Formula & Space group & Method & Result & experiment \\
\hline
KCs2Sb & No. 216 & r2SCAN+rVV10 & mass per unit volume 4.10 g cm⁻³; E_compound − E_competing phases 12 meV atom⁻¹; cohesive energy per atom 1.89 eV per atom & - \\
W2Sn3O9 & No. 14 & r2SCAN & mass per unit volume 5.36 g cm⁻³; E_compound − E_competing phases 63 meV atom⁻¹; cohesive energy per atom 5.54 eV per atom & - \\
HgTl2S2 & No. 2 & r2SCAN & mass per unit volume 7.58 g cm⁻³; E_compound − E_competing phases 35 meV atom⁻¹; cohesive energy per atom 2.44 eV per atom & - \\
Al13Mg3O2 & No. 164 & r2SCAN & mass per unit volume 2.82 g cm⁻³; E_compound − E_competing phases 63 meV atom⁻¹; cohesive energy per atom 3.79 eV per atom; D(E_F) 0.29 per eV per atom & - \\
cubic VSrO3 & No. 221 & r2SCAN & mass per unit volume 5.47 g cm⁻³; E_compound − E_competing phases -15 meV atom⁻¹; cohesive energy per atom 6.04 eV per atom; D(E_F) 0.27 per eV per atom & - \\
OF8S & No. 1 & r2SCAN+rVV10 & mass per unit volume 2.63 g cm⁻³; cohesive energy per atom 2.68 eV per atom & - \\
CoO2 & Pnnm & r2SCAN+U & mass per unit volume 6.03 g cm⁻³; E_compound − E_competing phases 128 meV atom⁻¹; D(E_F) 0.02 per eV per atom & - \\
VRuSi & P63/mmc & r2SCAN & mass per unit volume 7.68 g cm⁻³; E_compound − E_competing phases 116 meV atom⁻¹; cohesive energy per atom 5.74 eV per atom; D(E_F) 0.67 per eV per atom & - \\
Ga8Te7Se5 & No. 1 & r2SCAN+rVV10 & mass per unit volume 5.43 g cm⁻³; E_compound − E_competing phases 22 meV atom⁻¹; cohesive energy per atom 3.26 eV per atom & - \\
Ba2Li2GeSbS2 & No. 115 & vdW-DF3-opt2 & mass per unit volume 4.68 g cm⁻³; E_compound − E_competing phases 92 meV atom⁻¹; D(E_F) 0.39 per eV per atom & - \\
Y2AsBr2 & No. 166 & vdW-DF3-opt2 & mass per unit volume 4.97 g cm⁻³; E_compound − E_competing phases 101 meV atom⁻¹; D(E_F) 0.49 per eV per atom & - \\
Ta2O3F3 & No. 199 & PBEsol & mass per unit volume 6.25 g cm⁻³; D(E_F) 0.38 per eV per atom & - \\
Hg2CdTe2S & Cmc21 & r2SCAN+rVV10 & mass per unit volume 7.10 g cm⁻³; E_compound − E_competing phases 56 meV atom⁻¹; cohesive energy per atom 2.13 eV per atom & - \\
Pt4Te3Se & No. 160 & r2SCAN+D4 & mass per unit volume 11.61 g cm⁻³; E_compound − E_competing phases 31 meV atom⁻¹; D(E_F) 0.47 per eV per atom & - \\
GaSbO4 & I41md & r2SCAN & mass per unit volume 6.58 g cm⁻³; cohesive energy per atom 4.59 eV per atom & GaSbO4 (tetragonal, P42/mnm): density 6.57 g/cm³ \\
HfTiOs2 & Fm-3m & r2SCAN & mass per unit volume 15.86 g cm⁻³; E_compound − E_competing phases 46 meV atom⁻¹; cohesive energy per atom 7.56 eV per atom; D(E_F) 0.13 per eV per atom & - \\
Tc2Mo2C & No. 166 & r2SCAN & mass per unit volume 9.97 g cm⁻³; E_compound − E_competing phases 196 meV atom⁻¹; cohesive energy per atom 6.16 eV per atom; D(E_F) 0.73 per eV per atom & - \\
SnHfCa2N4 & No. 166 & r2SCAN+rVV10 & mass per unit volume 6.96 g cm⁻³; E_compound − E_competing phases 1 meV atom⁻¹; cohesive energy per atom 5.51 eV per atom & - \\
W2Ta3B5 & No. 15 & r2SCAN & mass per unit volume 14.77 g cm⁻³; E_compound − E_competing phases 0 meV atom⁻¹; cohesive energy per atom 7.77 eV per atom; D(E_F) 0.30 per eV per atom & - \\
RhLa2Si3 & No. 191 & r2SCAN & mass per unit volume 5.93 g cm⁻³; E_compound − E_competing phases -60 meV atom⁻¹; cohesive energy per atom 5.54 eV per atom; D(E_F) 0.35 per eV per atom & - \\
B2O3 & No. 60 & r2SCAN & mass per unit volume 3.09 g cm⁻³; E_compound − E_competing phases 23 meV atom⁻¹; cohesive energy per atom 6.70 eV per atom & B2O3 (amorphous): density 1.8 g/cm³; B2O3 (phase not stated): cohesive energy 3145.7 kJ/mol (298.15 K, enthalpy of atomisation at 298 K) \\
Y2TeS2 & Immm & r2SCAN+rVV10 & mass per unit volume 4.11 g cm⁻³; E_compound − E_competing phases 15 meV atom⁻¹; cohesive energy per atom 5.63 eV per atom & - \\
Fe5CoB2 & Pmn21 & r2SCAN & mass per unit volume 7.61 g cm⁻³; E_compound − E_competing phases 103 meV atom⁻¹; cohesive energy per atom 5.19 eV per atom; D(E_F) 0.50 per eV per atom & - \\
TiMnSr2O6 & No. 225 & r2SCAN+U & mass per unit volume 5.44 g cm⁻³ & - \\